DFT results

Within r2SCAN, Zr9Ni2P4 [P4/mbm] is found to have a NN Ni–P separation of 2.31 Å, a NN Zr–Ni separation of 2.69 Å and a NN Zr–P separation of 2.72 Å.

Within r2SCAN, S2 Sc3 [R$\bar{3}$m, No. 166] is found to have a NN Sc–S separation of 2.58 Å.

Within r2SCAN, In2 O6 Sn1 Zn1 [R3, No. 146] is found to have a NN Zn–O separation of 2.03 Å, a NN Sn–O separation of 2.04 Å and a NN In–O separation of 2.12 Å.

Within r²SCAN+rVV10, Cd2ZnSe2S [Cmc21] is found to have a NN Zn–S separation of 2.33 Å, a NN Zn–Se separation of 2.45 Å and a NN Cd–S separation of 2.54 Å.

Within r2SCAN, Cu2CdGeTeS3 [Cm] is found to have a NN Ge–S separation of 2.27 Å, a NN Cu–S separation of 2.29 Å, a NN Cd–S separation of 2.55 Å and a NN Ge–Te separation of 2.56 Å.

Ge1 O5 Y2 [P2$_{1}$/c, No. 14] was studied in r2SCAN, where its NN Ge–O separation equals 1.73 Å and its NN Y–O separation equals 2.22 Å.

monazite lanthanum chromate(V) was studied in r²SCAN+U, where its NN Cr–O separation equals 1.69 Å and its NN La–O separation equals 2.49 Å.

Within r²SCAN+U, Mg1 Ni1 O6 Si2 [C2/c, No. 15] is found to have a NN Si–O separation of 1.59 Å, a NN Mg–O separation of 2.00 Å and a NN Ni–O separation of 2.04 Å.